Calculations on orthorhombic Ag₁₂Sn₃Au (Fmm2, no. 42) with GGA-PBEsol yield a volume per atom of 17.8 Å3/atom.

Calculations on orthorhombic MgScNO (Pbcm, no. 57) (at 3 GPa) with GGA-PBEsol (remark: doubtful) yield a harmonic mean of the directional hole effective masses of 0.481 m0.